Formula & Functional & Remark & Result \\
\hline
reaction HF* + O* → OH* + F* on Ru(0001) & rev-vdW-DF2 & - & F-H bond length in the transition state (breaking bond) 1.18 Å; H-O separation at the saddle point for the nascent bond 1.22 Å; imaginary frequency of the transition state (magnitude, rigid slab) 719 cm-1; net QTAIM charge on the adsorbate in the transition state -1.04 e; E_ZPE(TS) − E_ZPE(IS) -0.06 eV \\
the reaction HF* → F* + H* on Si/Ti-terminated Ti5Si3(0001) & rev-vdW-DF2 & the program warned about an electronic state & F-H bond length in the transition state (breaking bond) 1.11 Å; imaginary frequency of the transition state (magnitude, rigid slab) 486 cm-1; net QTAIM charge on the adsorbate in the transition state -0.34 e; E_ZPE(TS) − E_ZPE(IS) -0.09 eV \\
dissociation of adsorbed HF into adsorbed F and H on Si-terminated tetragonal MoSi2(112) & rev-vdW-DF2 & the surface itself rearranges & F-H bond length in the transition state (breaking bond) 1.13 Å; imaginary frequency of the transition state (magnitude, rigid slab) 609 cm-1; net QTAIM charge on the adsorbate in the transition state -0.36 e; E_ZPE(TS) − E_ZPE(IS) -0.12 eV \\
reaction HF* → F* + H* on Ni/Si-terminated NiSi(010) (axes b < a < c) & rev-vdW-DF2 & the saddle is mainly another motion than the bond's breaking & F-H bond length in the transition state (breaking bond) 0.97 Å; imaginary frequency of the transition state (magnitude, rigid slab) 20 cm-1; net QTAIM charge on the adsorbate in the transition state -0.10 e; E_ZPE(TS) − E_ZPE(IS) 0.00 eV \\
the reaction HF* → F* + H* on Al/Rh-terminated RhAl(110) & rev-vdW-DF2 & - & F-H bond length in the transition state (breaking bond) 1.12 Å; imaginary frequency of the transition state (magnitude, rigid slab) 554 cm-1; net QTAIM charge on the adsorbate in the transition state -0.35 e; E_ZPE(TS) − E_ZPE(IS) -0.11 eV \\
dissociation of adsorbed HF into adsorbed F and H on Si-terminated tetragonal WSi2(112) & rev-vdW-DF2 & - & F-H bond length in the transition state (breaking bond) 1.14 Å; imaginary frequency of the transition state (magnitude, rigid slab) 646 cm-1; net QTAIM charge on the adsorbate in the transition state -0.38 e; E_ZPE(TS) − E_ZPE(IS) -0.12 eV \\
the reaction HF* → F* + H* on Al/Ni-terminated NiAl(110) & rev-vdW-DF2 & - & F-H bond length in the transition state (breaking bond) 1.14 Å; imaginary frequency of the transition state (magnitude, rigid slab) 679 cm-1; net QTAIM charge on the adsorbate in the transition state -0.40 e; E_ZPE(TS) − E_ZPE(IS) -0.12 eV \\